Calculated properties

Compound & Case & Functional & Remark & Result \\
\hline
LiF(100) & ligand transfer F* + SiI(CH3)3 → I* + SiF(CH3)3, which hands I to a top Li atom (originally bonded to 5 F), 1.18 nm^2 surface supercell & ωB97M-V//r2SCAN+rVV10 & r2SCAN+rVV10 missed its lab check on barriers; the product has a lower form & overall barrier including desorption (largest rise from any state to a later one) 1.51 eV \\
CH$_{3}$N(CH$_{3}$)CH$_{2}$CH$_{2}$N(CH$_{2}$)CH$_{2}$* → CH$_{3}$N(CH$_{3}$)CH$_{2}$CH$_{2}$NCH$_{2}$* + CH$_{2}$* on Co/Si-terminated CoSi$_{2}$(110) & - & RPBE//rev-vdW-DF2 & - & activation energy from the adsorbed reactant 0.56 eV \\